Simulation summary

Crystal & Space group & System & Method & Remark & Total spin moment per cell [μB] & max. atomic spin moment m_s [μB] \\
\hline
As2Cu2K3Na & Pm, #6 & neutral As self-interstitial, 32-atom simulation cell & DFT-LDA & doubtful: the moment doesn't fit the electron count, so bands are partly filled on this k-mesh & 0.501 & 0.171 \\